Calculated properties

## indium gallium oxide (amorphous, 1 In per 5 Ga), Ga atom (bonded to 5 O; 3.84 Å from the defect) at an O vacancy with one H 2.8 Å away (charge -1; as H on metal; the missing O was bonded to 3 Ga; the metals nearest to the vacant site are Ga at 1.5 Å, Ga at 1.7 Å, Ga at 2.2 Å, Ga at 3.2 Å and Ga at 3.3 Å)
r2SCAN results
remark: such values missed their lab check; a learned potential made the glass; metals trap two of the electrons, and in HSE06 such forms are almost never as stable as charge +1
quadrupole coupling C_Q of ⁷¹Ga: 14.6 MHz
field-gradient asymmetry η: 0.41